GeSbSe (space group C2/m, monoclinic) / mTASK / computed band gap 0.67 eV
Ti4IrNi3 (space group R-3m, rhombohedral), (0001)-plane biaxial strain: +1.6%, cell clamped out of plane / DFT (LDA) / computed band gap 0.00 eV
scandium dioxide (space group C2/m, monoclinic), -1.2% biaxial strain parallel to (001) / HSE12 / computed band gap 5.74 eV
ZrTiPd2Si4 (space group Pm, monoclinic), -0.75% biaxial strain parallel to (001) / DFT (r2SCAN) / computed band gap 0.00 eV